DFT results

Q: What does HSE06 on r²SCAN geometries give for an O atom (bonded to 1 In and 2 Ga; 2.62 Å from the defect) at interstitial H (charge -1; as H on metal; nearest metals In at 1.8 Å, Ga at 2.5 Å, Ga at 2.7 Å, Ga at 2.9 Å and Ga at 3.0 Å) in amorphous ternary oxide containing indium and gallium in a mole ratio of 1 to 5 (remark: such values missed their lab check; a learned potential made the glass; usually not the lowest form at this charge)?
A: The ¹⁷O quadrupolar coupling constant C_Q is 5.69 MHz.

Q: What does HSE06 on r²SCAN geometries give for an O atom (bonded to 3 In and 1 Ga; 3.71 Å from the defect) at an O vacancy holding one H (charge +1; as H on metal; the missing O was bonded to 1 In, 2 Ga and 1 Zn; nearest metals Ga at 1.8 Å, In at 2.3 Å, Ga at 2.8 Å, Zn at 2.9 Å and Zn at 3.2 Å) in amorphous In-Ga-Zn oxide (In:Ga:Zn = 1:4:1) (remark: such values missed their lab check; a learned potential made the glass)?
A: The ¹⁷O quadrupolar coupling constant C_Q is 3.33 MHz.

Q: What does HSE06 on r²SCAN geometries give for an O atom (bonded to 1 In and 2 Zn; 2.95 Å from the defect) at interstitial H (charge -1; as H on metal; nearest metals Zn at 1.6 Å, In at 2.0 Å, Zn at 2.4 Å, Zn at 2.7 Å and Zn at 3.1 Å) in amorphous ternary oxide containing indium and zinc in a mole ratio of 1 to 1 (remark: such values missed their lab check; a learned potential made the glass; usually not the lowest form at this charge; includes a lasting rearrangement of the glass)?
A: The ¹⁷O quadrupolar coupling constant C_Q is -4.50 MHz.

Q: What does LAK on r²SCAN geometries give for an O atom (bonded to 2 Ga and 1 Zn; 3.76 Å from the defect) at an O vacancy holding two H (charge 0; as two H on metals; the missing O was bonded to 2 Ga and 2 Zn; nearest metals Ga at 2.2 Å, Ga at 2.4 Å, Zn at 2.5 Å, Zn at 2.6 Å and Ga at 3.6 Å) in amorphous ternary oxide containing gallium and zinc in a mole ratio of 2 to 1 (remark: such values missed their lab check; a learned potential made the glass; the sign means little, as η is near 1)?
A: The ¹⁷O quadrupolar coupling constant C_Q is -4.16 MHz.

Q: What does r²SCAN give for an O atom (bonded to 1 In and 2 Ga; 3.47 Å from the defect) at an O vacancy (charge +2; the missing O was bonded to 2 In and 1 Ga; nearest metals In at 2.1 Å, Ga at 2.2 Å, In at 2.5 Å, In at 2.9 Å and In at 3.1 Å) in amorphous In-Ga oxide (In:Ga = 1:2) (remark: such values missed their lab check; a learned potential made the glass; includes a lasting rearrangement of the glass)?
A: The ¹⁷O quadrupolar coupling constant C_Q is 6.35 MHz and the asymmetry parameter η of the electric field gradient tensor is 0.23.

Task: estimate the r²SCAN result for an O atom (bonded to 2 In and 2 Zn at 1.95 to 2.22 Å) in amorphous ternary oxide containing indium and zinc in a mole ratio of 2 to 1 (defect-free, melt-quenched sample 8) (remark: such values missed their lab check; a learned potential made the glass).
Answer: ¹⁷O quadrupolar coupling constant C_Q 2.41 MHz and asymmetry parameter η of the electric field gradient tensor 0.53

Q: What does LAK on r²SCAN geometries give for an O atom (bonded to 2 Ga and 1 Zn; 2.84 Å from the defect) at an O vacancy holding one H (charge +1; as H on metal; the missing O was bonded to 2 Ga and 1 Zn; nearest metals Ga at 2.1 Å, Zn at 2.3 Å, Ga at 2.4 Å, Ga at 3.0 Å and Zn at 3.2 Å) in amorphous Ga-Zn oxide (Ga:Zn = 1:2) (remark: such values missed their lab check; a learned potential made the glass; includes a lasting rearrangement of the glass)?
A: The ¹⁷O quadrupolar coupling constant C_Q is 3.98 MHz.

Q: What does HSE06 on r²SCAN geometries give for an O atom (bonded to 1 In, 2 Ga and 1 Zn at 1.86 to 2.50 Å) in amorphous In-Ga-Zn oxide (In:Ga:Zn = 3:1:1) (defect-free, quenched sample 8) (remark: such values missed their lab check; a learned potential made the glass)?
A: The ¹⁷O quadrupolar coupling constant C_Q is 2.82 MHz.

Q: What does HSE06 on r²SCAN geometries give for an O atom (bonded to 3 Ga; 3.88 Å from the defect) at an O vacancy holding one H (charge +1; as H on metal; the missing O was bonded to 1 Ga and 2 Zn; nearest metals Zn at 2.0 Å, Ga at 2.1 Å, Zn at 2.3 Å, Ga at 2.9 Å and Ga at 3.2 Å) in amorphous ternary oxide containing gallium and zinc in a mole ratio of 1 to 1 (remark: such values missed their lab check; a learned potential made the glass)?
A: The ¹⁷O quadrupolar coupling constant C_Q is 5.58 MHz.

Q: What does HSE06 on r²SCAN geometries give for an O atom (bonded to 1 In, 1 Ga and 1 Zn at 1.82 to 2.05 Å) in a-In–Ga–Zn–O with cation ratio In:Ga:Zn = 2:3:1 (defect-free, melt-quenched sample 4) (remark: such values missed their lab check; a learned potential made the glass)?
A: The ¹⁷O quadrupolar coupling constant C_Q is -5.72 MHz.

Task: estimate the r²SCAN result for an O atom (bonded to 2 In and 2 Ga at 1.85 to 2.22 Å) in a-In–Ga–Zn–O with cation ratio In:Ga:Zn = 3:2:1 (defect-free, melt-quenched sample 4) (remark: such values missed their lab check; a learned potential made the glass).
Answer: ¹⁷O quadrupolar coupling constant C_Q 2.52 MHz and asymmetry parameter η of the electric field gradient tensor 0.45

Task: estimate the HSE06 on r²SCAN geometries result for an O atom (bonded to 1 In and 3 Zn; 3.10 Å from the defect) at interstitial H (charge -1; as H on metal; nearest metals Zn at 1.6 Å, In at 2.0 Å, Zn at 2.4 Å, Zn at 2.6 Å and Zn at 3.2 Å) in a-In–Ga–Zn–O with cation ratio In:Ga:Zn = 5:1:6 (remark: such values missed their lab check; a learned potential made the glass; usually not the lowest form at this charge; includes a lasting rearrangement of the glass).
Answer: ¹⁷O quadrupolar coupling constant C_Q -4.73 MHz

Q: What does HSE06 on r²SCAN geometries give for an O atom (bonded to 3 Zn; to 4 Zn without the defect; 1.56 Å from the defect) at interstitial H (charge +1; as a hydroxyl; nearest metals Zn at 2.4 Å, Zn at 2.5 Å, Zn at 2.5 Å, Zn at 2.6 Å and In at 2.7 Å) in amorphous ternary oxide containing indium and zinc in a mole ratio of 1 to 5 (remark: such values missed their lab check; a learned potential made the glass; the sign means little, as η is near 1)?
A: The ¹⁷O quadrupolar coupling constant C_Q is -3.30 MHz.

Q: What does r²SCAN give for an O atom (bonded to 3 In and 1 Ga at 2.07 to 2.30 Å) in amorphous ternary oxide containing indium and gallium in a mole ratio of 2 to 1 (defect-free, melt-quenched sample 5) (remark: such values missed their lab check; a learned potential made the glass)?
A: The ¹⁷O quadrupolar coupling constant C_Q is 2.72 MHz and the asymmetry parameter η of the electric field gradient tensor is 0.73.

Task: estimate the r²SCAN result for an O atom (bonded to 3 In and 1 Zn; 2.90 Å from the defect) at an O vacancy holding two H (charge +2; as one H on metal and a hydroxyl; the missing O was bonded to 3 In; nearest metals In at 2.1 Å, In at 2.1 Å, In at 2.2 Å, In at 3.0 Å and In at 3.5 Å) in a-In–Ga–Zn–O with cation ratio In:Ga:Zn = 4:1:1 (remark: such values missed their lab check; a learned potential made the glass; the structure isn't a minimum in HSE06).
Answer: ¹⁷O quadrupolar coupling constant C_Q -3.41 MHz and asymmetry parameter η of the electric field gradient tensor 0.43

Task: estimate the HSE06 on r²SCAN geometries result for an O atom (of a hydroxyl; neighbours Ga at 2.01 Å (which has 5 O), Zn at 2.02 Å (5 O), Ga at 2.21 Å (5 O); H at 0.976 Å; 0.98 Å from the defect) at two interstitial H from a split H2 (charge 0; as one H on metal and a hydroxyl; the metals nearest to either H are Zn at 1.6 Å, Ga at 2.4 Å, Zn at 2.5 Å, Ga at 2.6 Å and Zn at 2.7 Å) in amorphous InGaZnO4 of low density (5.53 g/cm³) (remark: such values missed their lab check; a learned potential made the glass).
Answer: ¹⁷O quadrupolar coupling constant C_Q -5.22 MHz and asymmetry parameter η of the electric field gradient tensor 0.60

Q: What does LAK on r²SCAN geometries give for an O atom (bonded to 2 In and 2 Ga; 3.53 Å from the defect) at an O vacancy (charge 0; the missing O was bonded to 1 In and 3 Ga; nearest metals Ga at 1.4 Å, In at 2.0 Å, Ga at 2.3 Å, Ga at 2.6 Å and Ga at 3.5 Å) in amorphous In-Ga-Zn oxide (In:Ga:Zn = 1:2:1) (remark: such values missed their lab check; a learned potential made the glass; the sign means little, as η is near 1)?
A: The ¹⁷O quadrupolar coupling constant C_Q is -1.70 MHz.

Q: What does HSE06 on r²SCAN geometries give for an O atom (bonded to 1 In, 1 Ga and 1 Zn at 1.85 to 2.06 Å) in a-In–Ga–Zn–O with cation ratio In:Ga:Zn = 2:1:2 (defect-free, melt-quenched sample 5) (remark: such values missed their lab check; a learned potential made the glass)?
A: The ¹⁷O quadrupolar coupling constant C_Q is 4.16 MHz.

Task: estimate the HSE06 on r²SCAN geometries result for an O atom (bonded to 1 In and 2 Ga; 3.55 Å from the defect) at an O vacancy (charge +2; the missing O was bonded to 3 Ga; nearest metals Ga at 1.9 Å, Ga at 2.1 Å, Ga at 2.4 Å, Ga at 3.3 Å and Ga at 3.3 Å) in a-In–Ga–Zn–O with cation ratio In:Ga:Zn = 1:3:2 (remark: such values missed their lab check; a learned potential made the glass; includes a lasting rearrangement of the glass).
Answer: ¹⁷O quadrupolar coupling constant C_Q 5.26 MHz

Q: What does HSE06 on r²SCAN geometries give for an O atom (bonded to 1 In, 1 Ga and 2 Zn; 3.94 Å from the defect) at interstitial H (charge +1; as a hydroxyl; nearest metals In at 2.4 Å, Zn at 2.4 Å, Zn at 2.5 Å, Zn at 2.6 Å and Zn at 2.7 Å) in amorphous In-Ga-Zn oxide (In:Ga:Zn = 2:1:3) (remark: such values missed their lab check; a learned potential made the glass)?
A: The ¹⁷O quadrupolar coupling constant C_Q is 1.24 MHz.

Task: estimate the LAK on r²SCAN geometries result for an O atom (bonded to 2 In and 2 Zn; 2.58 Å from the defect) at an O vacancy with one H 2.1 Å away (charge -1; as H on metal; the missing O was bonded to 2 Ga and 1 Zn; the metals nearest to the vacant site are Ga at 1.4 Å, Ga at 1.4 Å, Zn at 2.1 Å, In at 3.1 Å and Zn at 3.1 Å) in a-In–Ga–Zn–O with cation ratio In:Ga:Zn = 1:1:2 (remark: such values missed their lab check; a learned potential made the glass; metals trap two of the electrons, and in HSE06 such forms are almost never as stable as charge +1).
Answer: ¹⁷O quadrupolar coupling constant C_Q 1.56 MHz

Task: estimate the LAK on r²SCAN geometries result for an O atom (bonded to 4 In; to 3 In without the defect; 3.23 Å from the defect) at interstitial H (charge -1; as a hydroxyl; nearest metals In at 2.6 Å, In at 3.0 Å, In at 3.0 Å, In at 3.3 Å and In at 3.3 Å) in amorphous ternary oxide containing indium and zinc in a mole ratio of 5 to 1 (remark: such values missed their lab check; a learned potential made the glass; the structure isn't a minimum in HSE06; it may ionize in a larger cell; metals trap two of the electrons, and in HSE06 such forms are almost never as stable as charge +1; includes a lasting rearrangement of the glass).
Answer: ¹⁷O quadrupolar coupling constant C_Q -3.04 MHz

Task: estimate the r²SCAN result for an O atom (bonded to 4 In; 3.43 Å from the defect) at interstitial H (charge -1; as a hydroxyl; nearest metals Zn at 2.5 Å, In at 2.6 Å, In at 2.8 Å, In at 2.9 Å and In at 3.3 Å) in a-In–Ga–Zn–O with cation ratio In:Ga:Zn = 10:1:1 (remark: such values missed their lab check; a learned potential made the glass; it may ionize in a larger cell; metals trap two of the electrons, and in HSE06 such forms are almost never as stable as charge +1).
Answer: ¹⁷O quadrupolar coupling constant C_Q 2.03 MHz and asymmetry parameter η of the electric field gradient tensor 0.52

Q: What does LAK on r²SCAN geometries give for an O atom (bonded to 4 In; 3.38 Å from the defect) at an O vacancy with one H 3.8 Å away (charge -1; as H on metal; the missing O was bonded to 1 Ga and 2 Zn; the metals nearest to the vacant site are In at 1.6 Å, In at 1.8 Å, Zn at 1.9 Å, Zn at 3.5 Å and In at 3.6 Å) in a-In–Ga–Zn–O with cation ratio In:Ga:Zn = 5:1:3 (remark: such values missed their lab check; a learned potential made the glass; it may ionize in a larger cell; metals trap two of the electrons, and in HSE06 such forms are almost never as stable as charge +1)?
A: The ¹⁷O quadrupolar coupling constant C_Q is 1.43 MHz.

Task: estimate the r²SCAN result for an O atom (bonded to 3 In and 1 Ga at 1.87 to 2.45 Å) in amorphous ternary oxide containing indium and gallium in a mole ratio of 1 to 1 (defect-free, melt-quenched sample 5) (remark: such values missed their lab check; a learned potential made the glass).
Answer: ¹⁷O quadrupolar coupling constant C_Q 2.62 MHz and asymmetry parameter η of the electric field gradient tensor 0.27

Q: What does LAK on r²SCAN geometries give for an O atom (bonded to 1 In and 3 Zn; 3.80 Å from the defect) at interstitial H (charge +1; as a hydroxyl; nearest metals Zn at 2.4 Å, Zn at 2.5 Å, In at 2.7 Å, In at 2.7 Å and Zn at 3.0 Å) in amorphous ternary oxide containing indium and zinc in a mole ratio of 1 to 2 (remark: such values missed their lab check; a learned potential made the glass; the sign means little, as η is near 1)?
A: The ¹⁷O quadrupolar coupling constant C_Q is -2.73 MHz.

Task: estimate the HSE06 on r²SCAN geometries result for an O atom (bonded to 3 In; 2.94 Å from the defect) at interstitial H (charge -1; as H on metal; nearest metals In at 1.9 Å, In at 2.7 Å, In at 2.9 Å, In at 3.1 Å and In at 3.2 Å) in In2O3 in the amorphous phase (remark: such values missed their lab check; a learned potential made the glass; usually not the lowest form at this charge).
Answer: ¹⁷O quadrupolar coupling constant C_Q 4.96 MHz

Task: estimate the r²SCAN result for an O atom (bonded to 2 In and 1 Ga at 1.95 to 2.11 Å) in amorphous ternary oxide containing indium and gallium in a mole ratio of 3 to 1 (defect-free, melt-quenched sample 7) (remark: such values missed their lab check; a learned potential made the glass).
Answer: ¹⁷O quadrupolar coupling constant C_Q 4.57 MHz and asymmetry parameter η of the electric field gradient tensor 0.08

Q: What does HSE06 on r²SCAN geometries give for an O atom (bonded to 2 Ga and 1 Zn; 3.71 Å from the defect) at interstitial H (charge +1; as a hydroxyl; nearest metals Zn at 2.4 Å, Ga at 2.4 Å, Zn at 2.6 Å, In at 2.7 Å and Ga at 3.3 Å) in a-In–Ga–Zn–O with cation ratio In:Ga:Zn = 1:1:4 (remark: such values missed their lab check; a learned potential made the glass; includes a lasting rearrangement of the glass)?
A: The ¹⁷O quadrupolar coupling constant C_Q is 6.12 MHz.

Q: What does r²SCAN give for an O atom (bonded to 1 Ga and 3 Zn; 3.87 Å from the defect) at an O vacancy (charge +2; the missing O was bonded to 3 In; nearest metals In at 2.5 Å, In at 2.6 Å, In at 3.0 Å, Zn at 3.2 Å and Zn at 3.4 Å) in a-In–Ga–Zn–O with cation ratio In:Ga:Zn = 3:1:2 (remark: such values missed their lab check; a learned potential made the glass; the sign means little, as η is near 1)?
A: The ¹⁷O quadrupolar coupling constant C_Q is -2.94 MHz and the asymmetry parameter η of the electric field gradient tensor is 0.98.